With r2SCAN+rVV10, we obtain for a full inhibitor layer of butanoic acid (bound by nPrCOOH + OH* → C4H7O2* + H2O) on a-Al2O3 (7.2 OH/nm²) (supercell area 1.11 nm², surface density 4.5 molecules per nm²) (remark: one patch of a glass that a learned potential made; the slab has a lower form) a mean oxygen-aluminum bond length to the surface of 1.91 Å, a mean carbon-aluminum bond length to the surface of 2.37 Å, a mean Bader charge of the largest adsorbed fragment of a molecule of -0.88 e and a Δμ_z of the cell relative to the uninhibited surface, with z along the outward normal and positive meaning positive end outward of 0.48 e Å.